| compound | symmetry | case | method | remark | result |
|---|---|---|---|---|---|
| clean Cu(111) surface | - | Cl atom (bonded to 3 Cu of the surface) of reacted Al2Cl6 (split into Al2Cl5 (on Cu) and Cl (on Cu)), 1.14 nm⁻² coverage | PBEsol ΔSCF on r2SCAN+rVV10 geometries | its lab check passed, but had no case like this; other products may be lower | Cl 2p3/2 binding energy (referenced to the Fermi level, calibrated to one measured line) 198.31 eV |
| β-Si3N4 | - | nitrogen-on-silicon antisite defect (NSi), charge +2, spin 1/2, about Cs symmetry, nucleus: N with 3 N at 1.33 to 1.35 Å, part of the defect, 2.58 Å from the atom with the most spin | r2SCAN on HSE06 geometries | - | CQ(¹⁴N) -1.33 MHz; net spin within the atom's Voronoi cell -0.001 electrons |
| polar orthorhombic (Pca21) Hf0.5Zr0.5O2 with La on 6.25% of the cation sites and compensating vacancies on 1.56% of the O sites | - | (111) film at 0% biaxial strain, one quasi-random Hf15Zr15La2O63 cell, lowest unconstrained path found for polarization reversal in 32 formula units | PBEsol | not checked against measurements | barrier height for polarization switching 42.3 meV per formula unit |
| Mo(110) with a terrace F coverage of 3.6 nm⁻² | - | etch step *MoOF2 + *F → MoOF3(g) (the Mo is an adatom, and takes F from the terrace), 1.12 nm^2 surface supercell | rev-vdW-DF2//r2SCAN+rVV10 | not checked against measurements; a structure isn't fully relaxed; the open-shell product is less sure | desorption energy of the volatile product 3.98 eV |
| cubic (zinc blende) Al0.75Sc0.25N with 12.5 cation% substitutional Mg and compensating N vacancies (4.17% of N sites) | - | relaxed lattice parameters and positions (zero stress), one Al30Sc12Mg6N46 SQS, no configurational averaging | r2SCAN+rVV10 | - | effective coordination number (ECN) of Al 3.9; mean bond length at Al sites 1.901 Å; effective coordination number (ECN) of Sc 3.9; mean bond length at Sc sites 2.069 Å; effective coordination number (ECN) of Mg 3.3; mean bond length at Mg sites 2.023 Å |
| Mo(NH2)F5* decomposition to Mo(NH)F5* + H* over Mo/N-terminated β-Mo2N(001) | - | - | optB88-vdW//rev-vdW-DF2 | this method puts whole depositions too far uphill | reaction energy for separately adsorbed reactants and products 0.01 eV |
| Si–N bond-breaking step in wet etching of silicon nitride by aqueous OH⁻ (Si(NH2)-NH at one corner of a Si4(NH)6 cage cluster, H at the others) | - | associative pathway, 3 additional explicit waters, etchant concentration 1 mol/L | ωB97M-V/SMD//B3LYP-D4 | this method missed its lab check | Gibbs free energy of the reactant complex relative to the separated reactants at 25 °C 27.5 kJ mol⁻¹; activation free energy from the separated reactants to the first transition state (Si–O bond formation) at 25 °C 51.0 kJ mol⁻¹; ΔG of the adduct intermediate with respect to the separate reactants at 25 °C 24.5 kJ mol⁻¹; free energy of the second transition state (Si–N bond breaking and hydrogen transfer) with respect to the isolated reactants at 25 °C 37.6 kJ mol⁻¹; Gibbs free energy of the product complex relative to the separated reactants at 25 °C -91.5 kJ mol⁻¹ |
| amorphous InGaZnO4 of low density (5.24 g/cm³) | - | O atom (neighbours Ga at 1.84 Å (which has 4 O), Ga at 1.88 Å (3 O), In at 2.07 Å (5 O); 2.97 Å from the defect) at an O vacancy (charge 0; the missing O was bonded to 1 In, 1 Ga and 1 Zn; nearest metals Ga at 1.5 Å, Zn at 1.7 Å, In at 2.3 Å, Zn at 3.0 Å and Zn at 3.2 Å) | LAK ΔSCF on r2SCAN geometries | not checked against measurements; a learned potential made the glass; the structure isn't a minimum in HSE06 | EB(O 1s) − ⟨EB(O 1s, defect-free film)⟩ 0.46 eV |
| lanthanum-doped wurtzite Al0.75Sc0.25N (12.5% of cation sites) | - | fully relaxed, single Al30Sc12La6N48 SQS, single domain | PBEsol | the same calculation in r2SCAN+rVV10 missed its lab check | piezo coefficient d33 22.7 pm/V; piezo coefficient d31 -9.4 pm/V; piezo coefficient d15 -6.6 pm/V; effective piezoelectric coefficient d33,f of a clamped film along c 11.91 pm/V |
| gas-phase reaction SbBr → Sb + Br | - | - | ωB97M-V//PBE0-D3(BJ) | - | bond dissociation enthalpy (BDE) at 298 K 249.4 kJ mol⁻¹; Gibbs free energy of reaction at 298 K and 1 bar 222 kJ mol⁻¹; Gibbs free energy of reaction at 500 K and 1 bar 203 kJ mol⁻¹; Gibbs free energy of reaction at 700 K and 1 bar 184 kJ mol⁻¹ |
| Al | Fm-3m | F-F pair (F off-centre on a vacant Al site), 108-site supercell, 2.27 Å apart, on lattice sites 3.99 Å apart, sharing 2 host neighbours, each F beside 3 Al | RPBE on rescaled r2SCAN geometries | the same calculation in r2SCAN missed its lab check on indium's pairs in Cu and Ag; takes r2SCAN's k-mesh correction, which is too large for this functional; may include binding to the vacancy beside F; the interaction reaches far, so further shells and periodic images may matter | binding energy (positive for attraction) 0.387 eV |
| clean Ru(0001) surface | - | tetrakis(tert-butoxo)hafnium adsorbed on a full inhibitor layer of (dimethylamino)trimethylsilane (bound by SiMe3(NMe2) → SiC5H14N* + ½ H2; 1.9 per nm²), less one molecule per cell,, simulation cell cross-section 1.57 nm² | transition-state theory on r2SCAN+rVV10 | not checked against measurements; the inhibitors move aside, over an unknown barrier; with estimated vibrations | Arrhenius activation energy for molecular desorption (250 °C) 1.13 eV; log10 of the attempt frequency for molecular desorption in s⁻¹ at 250 °C 20.8; log10 of the rate coefficient for molecular desorption in s⁻¹ at 150 °C 7.4; log10 of the rate coefficient for molecular desorption in s⁻¹ at 250 °C 10.0; log10 of the rate coefficient for molecular desorption in s⁻¹ at 350 °C 11.7 |